Calculated properties

With r2SCAN+rVV10, we obtain for the reaction HfCp(OMe)3 → C8H13HfO3* + H* (by C-H scission; HfCp(OMe)3 = (cyclopentadienyl)trimethoxohafnium) at a full inhibitor layer of (dimethylamino)trimethylsilane (bound by SiMe3(NMe2) → SiC5H14N* + ½ H2; 1.9 per nm²), less one molecule per cell, on clean (0001) surface of ruthenium (simulation cell cross-section 1.57 nm²) (remark: an unconfirmed saddle) a net Bader charge of the reacting Ru atom at the TS of 0.07 e, a net Bader charge of the reacting C atom at the TS of -0.27 e and a net Bader charge of the reacting H atom at the TS of -0.02 e.